According to PBEsol+SOC, the (001) surface of MoInO4 [P21/c] (3.6 Å film) has a CBM depth below vacuum of 4.49 eV.